compound	case	method	remark	intrinsic activation energy of the surface step, from the adsorbed reactant [eV]
hfac loss from SiOC(CF3)(CHC(CF3)(O))* to give Si* and hfac* on Ru(0001)	hfac: hexafluoroacetylacetonate	r2SCAN+rVV10//rev-vdW-DF2	the same calculation in rev-vdW-DF2 missed its lab check	0.59